TiO2(10-11) surface in P6222, No. 180, 7.8 Å slab by PBE (remark: doubtful: it includes the strain energy of another functional's geometry) -> surface energy γ 0.31 J m⁻² [experiment: TiO2 (rutile, P42/mnm): mean surface energy = 2.2 J/m² (surface enthalpy)]
B2NP(11-20) surface in R3m, No. 160, 8.7 Å slab by PBE -> surface energy γ 0.38 J m⁻²
CoAgCu(110) surface in I4mm, No. 107, 9.2 Å slab by MACE-MPA-0 (machine-learned potential) -> surface energy γ 1.13 J m⁻²
NbVO5(010) surface in Cm, No. 8, 5.5 Å slab by r2SCAN -> surface energy γ 0.59 J m⁻²
Li2BiNbO6(11-20) surface in R-3, No. 148, 10.3 Å slab by PBE (remark: doubtful: it includes the strain energy of another functional's geometry) -> surface energy γ 0.81 J m⁻²
InTe(110) surface in Fm-3m, No. 225, 4.4 Å slab by PBEsol (remark: doubtful) -> surface energy γ 0.33 J m⁻²
AuTlSe2(100) surface in I-4m2, No. 119, 3.7 Å slab by r2SCAN (remark: doubtful: the cells may differ in a second way, such as a distortion that only some of them made, so their differences needn't come from the stated change) -> surface energy γ 0.22 J m⁻²
HfZrN in Pmn21, (100) surface, 6.6 Å film by SevenNet-l3i5 (machine-learned potential) -> surface energy γ 1.30 J m⁻²